Formula & Space group & System & Method & Remark & Result \\
\hline
TlGeSbBr6 & P312 & - & GGA-PBEsol & - & formation energy -0.77 eV/atom \\
SrK$_2$SiO$_4$ & I-42m & - & GGA-PBEsol & - & elastic constant C11 109.7 GPa; elastic constant C12 3.03 GPa; elastic constant C13 22.89 GPa; elastic constant C33 156.8 GPa; elastic constant C44 6.47 GPa \\
TlAl$_2$Ir$_3$Mn$_3$Ta$_3$ & Imm2 & (001)-plane biaxial strain: -2.25%, cell clamped out of plane & r²SCAN+rVV10+SOC & - & energy relative to the unstrained cell 27.48 meV/atom; mean in-plane stress, positive in tension -14.22 GPa \\
Sr2CN2F2 & P-3m1 & +1% uniaxial strain along [1-100] & SevenNet-l3i5 (machine-learned potential) & - & lowest optical phonon at the zone centre (negative if imaginary) 71.98 cm⁻¹ \\
MgMoO$_4$ (magnesium molybdate) & P2$_1$/c & - & PET-OMat-S (machine-learned potential) & doubtful & shear modulus (Hill average) 8.50 GPa; Young's modulus (Hill average) 23.92 GPa; Poisson's ratio (Hill average) 0.407; longitudinal speed of sound in a polycrystal 5.393 km/s; transverse speed of sound in a polycrystal 2.135 km/s; elastic Debye temperature 239.1 K \\
ordered PbS$_{0.5}$Se$_{0.25}$Te$_{0.25}$ & P4mm & uniaxial [100] strain of +4.5% & r2SCAN meta-GGA & doubtful: the gap is so narrow that the bands may be crossed or inverted & calculated smallest direct gap 0.659 eV \\
Mg2Zn2SSe3 & P3m1 & -1% uniaxial strain along [11-20] & v2-sregTM & - & calculated band gap 1.91 eV \\
V$_2$ScLuO$_8$ & I-4 & - & r2SCAN meta-GGA & - & bulk modulus 170 GPa \\
ordered Ba$_{0.75}$Ca$_{0.25}$Te & Cmmm & (001) in-plane biaxial strain of -1% & GGA-PBEsol & - & lowest optical phonon at the zone centre (negative if imaginary) 39.73 cm⁻¹; mean electronic relative permittivity 6.537; long-wavelength refractive index (mean over directions) 2.557 \\
NaHgSbO4 & I-4 & - & MACE-MPA-0 (machine-learned potential) & doubtful: it relaxed to a cell whose proportions differ from the given one's by over 8% & volume 19.5 Å³/atom \\
V$_2$N (divanadium nitride) & Pnnm & - & GGA-PBEsol & - & elastic Debye temperature 777.7 K \\
InY$_3$O & Pm-3m & - & DFT-LDA & - & density of states within about 0.2 eV of the Fermi level 0.514 states/eV per atom \\